DFT results

* Si(001) surface with a 2×1 surface unit cell and Cl termination, reaction GeCl2(g) + Cl* → GeCl3* (insertion in a surface bond) at a surface Ge atom next to Ge, 2.36 nm² cell: r2SCAN+rVV10 zero-point vibrational energy (ZPVE) correction to the barrier height, measured from the adsorbed state 0.00 eV, zero-point correction to E$_{TS}$, with the separated reactants as the zero of energy 0.02 eV, ZPE shift of the initial-state adsorption energy (before reaction) 0.01 eV, ZPE contribution to the overall reaction energy, from the separated reactants to the product 0.05 eV
* H-Si(111) surface with each top Si atom singly terminated, etch step (*Si)3Si• + PF5(g) → (*Si)3SiF + PF4(g) (the dangling bond taking F from PF5), 1.15 nm² cell: r2SCAN+rVV10 ZPE correction to E$_a$ (adsorbed state → TS) -0.06 eV, ZPE correction to E$_{TS}$ (referenced to the separated reactants) -0.06 eV, zero-point energy term in the adsorption energy of the pre-reaction complex 0 eV, ZPVE term in ΔE$_r$ (sep. reactants → sep. products) -0.06 eV
* amorphous SiO$_2$ surface with an OH density of 4.1 nm⁻², reaction O-H* + Si(nPr)Cl3 → O-SiCl3* + C3H8 (first ligand exchange), 1.45 nm² cell: r2SCAN+rVV10 (remark: one patch of a glass that a learned potential made) zero-point vibrational energy (ZPVE) correction to the barrier height, measured from the adsorbed state -0.10 eV, zero-point correction to E$_{TS}$, with the separated reactants as the zero of energy -0.08 eV, ZPE shift of the initial-state adsorption energy (before reaction) 0.03 eV, change in the reaction energy on including ZPE, for separated reactants going to separated products 0.01 eV